r2SCAN+rVV10 run on isolated slab with 6 metal-atom layers built from bulk P42/nmc HfO₂ in the (110) orientation, Miller indices refer to a 3.6 × 3.6 × 5.2 Å cell, 2 O per 26 Å² cell on each surface replaced by 2 F each (remark: not checked against measurements; it may have no barrier to the lower form; only metastable) finished: surface energy (mean of both faces, relative to the crystal and free HF and H2O at 0 K) = -1.4 J/m², energy relative to the bulk monoclinic (P21/c) phase and free HF and H2O at 0 K = -255.8 meV per cation, energy above the lowest structure found for this film = 77 meV per cation, magnitude of the difference between its faces' vacuum levels = 0.00 eV